Simulation summary

1. BaSrHf2O6 (P4/mmm), at 7.5 GPa: PBEsol volume 13.5 Å³/atom
2. Mg3S2Se (P3m1), at 4 GPa: MACE-MPA-0 (machine-learned potential) volume 23.0 Å³/atom